[PBEsol] TiTaRe2 in R-3m, (11-26)-oriented surface: specific surface energy = 3.68 J/m^2
[HSE06 with independent particles, at long wavelengths] Mn3NbO8 in P2, wavelength: 193: long-wavelength refractive index (HSE06-IPA) = 2.49, static birefringence Δn (HSE06, IPA) = 0.189
[Boltzmann equation in PET-MAD, on a structure that the potential relaxed and DFT didn't] Y2Hf2PO2N2Cl in P-3m1, temperature: 300: average lattice thermal conductivity at room temperature from the Boltzmann transport equation with a machine-learned potential = 6.28 W/m-K, κL along the highest-κL direction (BTE, MLIP, 300 K) = 8.53 W/m-K, smallest eigenvalue of κ_lat (ML potential, phonon BTE, T = 300 K) = 1.79 W/m-K, ratio of κL along the most conductive direction to that along the least conductive at room temperature (Boltzmann transport, ML interatomic potential) = 4.78, mean lattice contribution to the thermal conductivity at room temperature with all elements monoisotopic (Boltzmann equation, machine-learnt potential) = 6.39 W/m-K, mode-averaged relative phonon linewidth ⟨Γ/ω⟩ (MLFF + BTE, 300 K) = 1.39 %
[r²SCAN+rVV10] Ag2Pb2Te2Se in R-3m: mean atomic volume = 28.2 Å³ per atom
[r²SCAN] Sc4TiP5 in P63/mmc: D_calc = 3.52 g/cm3, crystal binding energy relative to isolated atoms = 5.34 eV/atom, density of states at the Fermi level = 0.216 per eV per atom
[G0W0@r²SCAN] HfMo in Pm-3m: τe at 2 eV (G₀W₀) = 6.0 fs, G0W0 electron inelastic mean free path at 2 eV = 4.5 nm, G0W0 electron inelastic mean free path at 5 eV = 1.2 nm, G0W0 hole lifetime at 2 eV = 2.1 fs, G0W0 hole inelastic mean free path at 2 eV = 0.9 nm
[r²SCAN+rVV10] MgSn4Te5 in I4/m: modulus of rigidity (G) = 29 GPa, Young's modulus E = 71 GPa
[r²SCAN] Ti2Re in I4/mmm: heat of formation = -0.32 eV/atom
[HSE06] TaNbSiTe4 in P21/c: calculated smallest direct gap = 0.41 eV
[r²SCAN, from the optical spectrum] Ti2Ge3Si in Pmma: free-carrier plasma frequency ωp = 2.97 eV
[an index that was given by hand] RuAl3 in I4/mmm, gap: HSE06 (remark: with an index that was given by hand): best focus (BF) difference between two pitches on the photomask = 6.2 nm, film thickness required to reach an optical density of 3 at 193 nm = 48 nm, dense-line contrast of the mask = 94.9 %, refractive index n of the film at 193 nm = 1.91, extinction coefficient k of the film at 193 nm = 2.20
[r²SCAN] Na2SnNb3O9 in C2/c, no spin: mean atomic volume = 12.5 Å³ per atom
[anisotropic Eliashberg theory in r²SCAN] V2TcC in R-3m, spin-orbit: if heavy: superconducting transition temperature from anisotropic Eliashberg theory in r2SCAN, including any correction for spin-orbit coupling = 5.1 K
[r²SCAN] GeAs (germanium arsenide) in Cmcm: heat of formation = 0.20 eV/atom
[r²SCAN] Ti9Si7 in I-42m, spin-orbit: if heavy: r2SCAN square-wire resistivity ρ (w = 8 nm, T = 300 K, any SOC correction included) = 40.7 μΩ cm
[r²SCAN's bands fitted to HSE06's (with spin-orbit coupling)] TlTe (thallium monotelluride) in R3m: band gap Eg used in the calculation (HSE06 including spin–orbit interaction, overlap counted as negative) = -0.07 eV
[HSEsol] AgHg3Cl3 in P4/mmm: high-frequency dielectric constant = 6.17, frequency of the lowest Γ-point optical mode = 12 cm⁻¹, highest phonon frequency at Γ with the non-analytical term correction = 288 cm⁻¹
[r²SCAN] Ba6SnNb4O18 in R-3m: lattice thermal conductivity κa at room temperature from r2SCAN BTE calculations = 3.38 W/m-K, lattice thermal cond. κ_latt ∥ b (T = 300 K, r2SCAN, Boltzmann eq.) = 3.38 W/m-K, c-axis lattice thermal conductivity at room temperature from the Boltzmann transport equation with r2SCAN = 2.22 W/m-K, phonon mean free path at 50% cumulative lattice thermal conductivity at room temperature (BTE, r2SCAN) = 27.9 nm, isotopically pure average lattice thermal conductivity at room temperature (r2SCAN, BTE) = 3.00 W/m-K, four-phonon scattering rate of heat-carrying phonons normalized to their total rate at room temperature (Boltzmann equation, r2SCAN functional) = 10.0 %
[PBEsol] La2Y in Cmcm: B0 = 32 GPa
[r²SCAN+rVV10] CaSnN2 in I-42d: heat of formation = -0.62 eV/atom
[r²SCAN] Sc3TiN4 in Pm-3m: D_calc = 4.58 g/cm3, energy relative to competing phases = 23 meV per atom, crystal binding energy relative to isolated atoms = 6.59 eV/atom, density of states at the Fermi level = 0.16 per eV per atom
[r²SCAN] MoO3 (molybdenum(VI) oxide) in Pbcn, (10-1)-oriented surface (remark: perhaps lowered by a distortion): specific surface energy = 0.50 J/m^2
[r²SCAN] LiSc2O3 in P-3m1: mean atomic volume = 10.4 Å³ per atom
[r²SCAN] Cu5Zn3FeS9 in P31m, (0001)-oriented surface: specific surface energy = 0.53 J/m^2
[r²SCAN] Mn2Si3 in P-4c2, (001) surface: work function Φ = 3.75 eV
[r²SCAN] tetragonal Nb4N3: D_calc = 8.25 g/cm3, energy relative to competing phases = 80 meV per atom, crystal binding energy relative to isolated atoms = 6.86 eV/atom, density of states at the Fermi level = 0.35 per eV per atom [expt.: NbN0.75 (alloy, tetragonal, I4/mmm): density = 8.32 g/cm³ (300 K, 42.9 at.% N)]
[r²SCAN] Be2GeO4 in Pnma: D_calc = 4.05 g/cm3, energy relative to competing phases = 98 meV per atom, crystal binding energy relative to isolated atoms = 5.66 eV/atom [expt.: Be2GeO4 (R-3): density = 3.868 g/cm³]
[HSE06, with r²SCAN's spin-orbit correction] Sr3Ca6Sn2GeS12 in P3m1, wavelength: 580, thickness: 500, diameter: 5, bias: 0, gap: HSE06, bands: semilocal: calculated absorber energy bandgap (Eg) in the photodiode = 1.32 eV
[r²SCAN] CdSiSb2 in I-42d: B0 = 51 GPa
[HSE06+D3] beta-arsenic tritelluride: calculated energy band gap = 0.40 eV [expt.: As2Te3 (amorphous): optical gap = 0.82 eV (298 K, Tauc gap)]
[r²SCAN] CsHo2Te3 in P63/mmc (remark: 4f moments left out): magnetic moment = 0.00 μ_B/atom
[r²SCAN+rVV10] InTaS3 in Pnma: B0 = 28 GPa